DFT results

Formula	Space group	System	Functional	Remark	Result
ZnTe	No. 186	(0001) plane strained biaxially by +2%, remaining dimensions unchanged	Stillinger-Weber (force field)	-	strain-induced change in total energy 8.422 meV/atom; ⟨σ_∥⟩ (tension positive) 2.363 GPa
TiSnS4	No. 74	applied [010]–[001] shear of +1.8%	MACE-MPA-0 (machine-learned potential)	-	strain-induced change in total energy 0.615 meV/atom; τ_shear 0.494 GPa
Pt2PdNiSi4	No. 6	biaxially strained by +1% in the (100) plane	MACE-MPA-0 (machine-learned potential)	-	strain-induced change in total energy 2.118 meV/atom; ⟨σ_∥⟩ (tension positive) 2.336 GPa
Hf3Zr2C5	R-3m	+1.8% shear strain between [0001] and [1-100]	PET-OMat-S (machine-learned potential)	-	strain-induced change in total energy 2.243 meV/atom; τ_shear 3.147 GPa
Zn4GeSi3N8	No. 81	biaxially strained by +1.6% in the (110) plane	LDA	-	strain-induced change in total energy 7.054 meV/atom; ⟨σ_∥⟩ (tension positive) 6.946 GPa
GaAl2Sb2As	No. 44	(001) plane strained biaxially by +1.5%, remaining dimensions unchanged	CHGNet 0.3.0 (machine-learned potential)	-	strain-induced change in total energy 2.680 meV/atom; ⟨σ_∥⟩ (tension positive) 1.083 GPa
Na2MoO4	No. 227	biaxially strained by +0.75% in the (111) plane	GGA-PBE	-	strain-induced change in total energy 0.311 meV/atom; ⟨σ_∥⟩ (tension positive) 0.681 GPa
TaNbMoP3	No. 156	biaxially strained by +2% in the (0001) plane	PET-MAD-S 1.6 (machine-learned potential)	-	strain-induced change in total energy 10.78 meV/atom; ⟨σ_∥⟩ (tension positive) 5.545 GPa
GaAlO3	R-3	+1.6% biaxial strain in the (0001) plane	PBEsol+D3	-	strain-induced change in total energy 7.193 meV/atom; ⟨σ_∥⟩ (tension positive) 7.681 GPa
SnGeO4	Cmmm	+0.75% uniaxial strain along [010]	rigid-ion Morse (force field)	-	strain-induced change in total energy 0.845 meV/atom; uniaxial tensile stress (negative in compression) 3.366 GPa
ZrBr3	No. 193	biaxially strained by +2.4% in the (11-20) plane	PBE+D3(BJ)	-	strain-induced change in total energy 5.431 meV/atom; ⟨σ_∥⟩ (tension positive) 1.123 GPa
Hf4TiCN4	No. 160	biaxially strained by -4.5% in the (10-10) plane	SevenNet-0 (machine-learned potential)	-	strain-induced change in total energy 61.50 meV/atom; ⟨σ_∥⟩ (tension positive) -20.66 GPa
orthorhombic ZnSiN2	No. 33	biaxially strained by +1% in the (001) plane	SevenNet-l3i5 (machine-learned potential)	-	strain-induced change in total energy 2.866 meV/atom; ⟨σ_∥⟩ (tension positive) 4.266 GPa
low quartz (SiO2)	-	ε = +3% along [0001], all other strain components zero	PET-MAD-S 1.6 (machine-learned potential)	-	strain-induced change in total energy 3.699 meV/atom; uniaxial tensile stress (negative in compression) 3.069 GPa
Li2TaNbO6	R-3	-2.4% biaxial strain in the (0001) plane	GGA-PBEsol	-	strain-induced change in total energy 10.37 meV/atom; ⟨σ_∥⟩ (tension positive) -6.289 GPa
InP3O9	No. 9	biaxially strained by +0.8% in the (001) plane	SevenNet-0 (machine-learned potential)	-	strain-induced change in total energy 0.592 meV/atom; ⟨σ_∥⟩ (tension positive) 0.849 GPa
AlInGa2S6	No. 146	uniaxial strain ε = +1.5% along [11-20]	SevenNet-l3i5+D3(BJ) (machine-learned potential)	-	strain-induced change in total energy 1.114 meV/atom; uniaxial tensile stress (negative in compression) 1.266 GPa
CaF2-type NiSi2	-	uniaxial strain ε = -1.6% along [001]	GFN1-xTB (tight binding)	-	strain-induced change in total energy -0.048 meV/atom; uniaxial tensile stress (negative in compression) -0.040 GPa
Al3P2As	No. 156	uniaxial strain ε = +0.5% along [0001]	GFN1-xTB (tight binding)	-	strain-induced change in total energy 0.211 meV/atom; uniaxial tensile stress (negative in compression) 0.613 GPa
ordered Ag2Sb0.5As0.5	No. 99	ε = +3% along [100], all other strain components zero	PET-OMat-S (machine-learned potential)	-	strain-induced change in total energy 4.980 meV/atom; uniaxial tensile stress (negative in compression) 2.567 GPa
Ti2NbN3	No. 139	biaxially strained by +1.2% in the (001) plane	PET-MAD-S 1.6 (machine-learned potential)	-	strain-induced change in total energy 5.414 meV/atom; ⟨σ_∥⟩ (tension positive) 7.010 GPa
ScSnGeSbSe5	No. 156	biaxially strained by -2% in the (0001) plane	optB88-vdW	doubtful: it includes the strain energy of another functional's geometry	strain-induced change in total energy 5.954 meV/atom
MgAl2O4	No. 74	biaxially strained by +1.2% in the (010) plane	rigid-ion Morse (force field)	-	strain-induced change in total energy 3.557 meV/atom; ⟨σ_∥⟩ (tension positive) 5.153 GPa
TiSO5	No. 62	biaxially strained by +1.6% in the (001) plane	GGA-PBEsol	-	strain-induced change in total energy 3.527 meV/atom; ⟨σ_∥⟩ (tension positive) 2.838 GPa
Th2S3-type Ti2O3	No. 62	(001) plane strained biaxially by +3%, remaining dimensions unchanged	GFN1-xTB (tight binding)	-	strain-induced change in total energy 19.82 meV/atom; ⟨σ_∥⟩ (tension positive) 11.04 GPa
PtPdNi2Ge4	No. 6	applied [100]–[010] shear of +1.5%	SevenNet-0 (machine-learned potential)	-	strain-induced change in total energy 0.460 meV/atom; τ_shear 0.654 GPa
GeSSe	-	ultrathin sheet, in-plane ε_xx = ε_yy = -1.5%	LDA	-	strain-induced change in total energy 3.450 meV/atom; avg. in-plane σ_2D (tension > 0) -1.014 N/m
Mg3CdZn2O6	No. 156	ε = +1% along [11-20], all other strain components zero	SevenNet-l3i5 (machine-learned potential)	-	strain-induced change in total energy 0.654 meV/atom; uniaxial tensile stress (negative in compression) 1.616 GPa
ordered As2Se1.5S1.5	-	ultrathin sheet, ε_xx = +4%, other strain components zero, x ∥ shortest lattice vector	MACE-MPA-0 (machine-learned potential)	-	strain-induced change in total energy 2.632 meV/atom; in-plane uniaxial stress (+ tensile, − compressive) 0.391 N/m
Sr2PdO3	No. 71	uniaxial strain ε = +2% along [001]	PET-OMat-S+D3(BJ) (machine-learned potential)	-	strain-induced change in total energy 4.061 meV/atom; uniaxial tensile stress (negative in compression) 4.169 GPa
α-W	-	(110) plane strained biaxially by -1.5%, remaining dimensions unchanged	SevenNet-l3i5 (machine-learned potential)	-	strain-induced change in total energy 16.68 meV/atom; ⟨σ_∥⟩ (tension positive) -11.35 GPa
CdZnSnO4	Imma	-0.8% biaxial strain in the (010) plane	PET-MAD-S 1.6 (machine-learned potential)	-	strain-induced change in total energy 1.187 meV/atom; ⟨σ_∥⟩ (tension positive) -1.873 GPa